| Crystal | Space group | Theory | Theoretical VBM–CBM gap [eV] |
|---|---|---|---|
| Zn6Te5S | Cm, #8 | HSE06+D3(BJ) | 1.6 |